{"formula": "Mg2TiO4", "sg": "No. 2", "xc": "DFT-r2SCAN", "density [g/cm^3]": 3.287, "mean nearest-neighbor separation [Å]": 1.941, "Ti–neighbour distance averaged over the 6 closest atoms [Å]": 1.994, "measured": "Mg2TiO4 (Fd-3m): density 3.52 g/cm³ (293 K)"}
{"formula": "Zr4Ti4CuAg3", "sg": "No. 8", "xc": "DFT-r2SCAN", "density [g/cm^3]": 6.974, "mean nearest-neighbor separation [Å]": 2.816, "lattice constant a [Å]": 8.840, "b-axis length [Å]": 8.833, "c [Å]": 6.163, "lattice parameter β (conventional cell) [°]": 111.0}
{"formula": "Fe2Co3Ir7", "sg": "No. 65", "xc": "DFT-r2SCAN", "density [g/cm^3]": 17.18, "mean nearest-neighbor separation [Å]": 2.586, "lattice constant a [Å]": 5.313, "b-axis length [Å]": 15.93, "c [Å]": 3.732, "Fe–neighbour distance averaged over the 12 closest atoms [Å]": 2.638}
{"formula": "Zr4VIrGa2", "sg": "I4/mmm", "xc": "DFT-r2SCAN", "density [g/cm^3]": 8.485, "mean nearest-neighbor separation [Å]": 2.845, "lattice constant a [Å]": 4.726, "c [Å]": 13.10, "Zr–neighbour distance averaged over the 14 closest atoms [Å]": 3.066, "V–neighbour distance averaged over the 14 closest atoms [Å]": 3.033}
{"formula": "ZrNb3Fe4P4", "sg": "Pm", "xc": "DFT-r2SCAN", "density [g/cm^3]": 7.713, "mean nearest-neighbor separation [Å]": 2.357, "lattice constant a [Å]": 6.170, "b-axis length [Å]": 3.615, "c [Å]": 6.922, "lattice parameter β (conventional cell) [°]": 90.32}
{"formula": "Sr2IrCdIn", "sg": "No. 8", "xc": "DFT-r2SCAN", "density [g/cm^3]": 6.864, "mean nearest-neighbor separation [Å]": 2.915, "lattice constant a [Å]": 11.82, "b-axis length [Å]": 4.390, "c [Å]": 12.10, "lattice parameter β (conventional cell) [°]": 113.6}
{"formula": "Cs4CuAgNb2S8", "sg": "F222", "xc": "DFT-HSE06", "density [g/cm^3]": 3.614, "mean nearest-neighbor separation [Å]": 2.630, "lattice constant a [Å]": 5.807, "b-axis length [Å]": 14.41, "c [Å]": 25.15, "Ag–neighbour distance averaged over the 4 closest atoms [Å]": 2.524}
{"formula": "Cu2VSeS3", "sg": "No. 8", "xc": "r²SCAN+D3(BJ)", "density [g/cm^3]": 4.030, "mean nearest-neighbor separation [Å]": 2.209, "lattice constant a [Å]": 7.559, "b-axis length [Å]": 7.701, "c [Å]": 5.004, "lattice parameter β (conventional cell) [°]": 92.07}